{"formula": "AlRh", "sg": "I4_1/amd", "case": "using the AlCu cell parameters", "xc": "DFT (r2SCAN)", "remark": "doubtful", "ρλ product along [001] [10⁻¹⁶ Ω m²]": 7.113}
{"formula": "Zr2Se", "sg": "P4/nmm", "xc": "DFT-PBEsol", "ρλ product along [001] [10⁻¹⁶ Ω m²]": 24.70}